Computed values

Pt2AgZn (P4/mmm), Au substituting for Ag, 1 in 8
functional: GGA-PBEsol
density of states N(E) averaged over approximately E$_{F}$ ± 0.4 eV: 0.378 states/eV per atom

ZrMo2 (I41/amd), Sc substituting for Zr, under -0.8% of biaxial strain in the (001) plane, 25% Sc
functional: GGA-PBEsol
cell parameter a: 5.282 angstrom

tetragonal Cu3 Fe1 (P4/mmm)
functional: GGA-PBE
density of states N(E) averaged over approximately E$_{F}$ ± 0.2 eV: 0.610 states/eV per atom
avg. Fermi velocity v$_{F}$: 4.441 10⁵ m/s
spin polarisation of the electronic states near the Fermi level: -50.69 %
largest on-site spin moment: 2.657 Bohr magnetons

cubic Au5 W3 (Im$\bar{3}$m)
functional: optB88-vdW
V/N: 17.2 A^3/atom